With DFT-PBE, we obtain for a two-dimensional (2D) nanosheet of SnSe2 (-1.2% in-plane uniaxial strain perpendicular to the shortest lattice vector) an ionization energy of 5.99 eV.
Calculations on a two-dimensional (2D) nanosheet of NiClI with WC (remark: doubtful) yield an ionization energy of 4.82 eV.